Compound & Space group & Functional & Mean electron effective mass [electron masses] \\
\hline
trigonal K$_3$PbMn$_2$F$_9$ & P$\bar{3}$m1, No. 164 & r²SCAN+U & 2.00 \\
SrMnAsF & P4/nmm & r²SCAN & 2.60 \\
RbLi2B3H12 & P6222 & r²SCAN & 0.55 \\
Mn3(PO4)2 & P-1 & r²SCAN+U & 0.57 \\
triclinic C$_{11}$H$_{16}$ClN$_3$O$_6$S$_2$ & P$\bar{1}$, No. 2 & r²SCAN+rVV10 & 35.00 \\
triclinic C$_3$H$_6$N$_{14}$O$_2$ & P$\bar{1}$, No. 2 & r²SCAN+rVV10 & 10.00 \\
KTl3In2Cl6 & C2/m & r²SCAN+rVV10 & 0.42 \\
orthorhombic Ca$_3$Ni$_2$O$_7$ & Cmc2$_1$, No. 36 & HSE & 0.41 \\
monoclinic K$_5$BiO$_5$ & C2, No. 5 & r²SCAN & 0.56 \\
orthorhombic LaAuTe$_2$ & Pbcm, No. 57 & r²SCAN+rVV10 & 0.25 \\
monoclinic CaAl$_2$SiO$_6$ & P2/c, No. 13 & r²SCAN & 0.46 \\
orthorhombic Cs$_2$NiTe$_2$ & Immm, No. 71 & r²SCAN+rVV10 & 1.00 \\
orthorhombic Ba$_2$BiInS$_5$ & Cmc2$_1$, No. 36 & r²SCAN+rVV10 & 0.33 \\
triclinic C$_9$H$_{14}$BrCl$_3$ & P$\bar{1}$, No. 2 & r²SCAN+rVV10 & 4.80 \\
orthorhombic AuV$_2$S$_4$ & Imm2, No. 44 & r²SCAN & 5.10 \\
LiScHfO4 & Imma & r²SCAN & 0.86 \\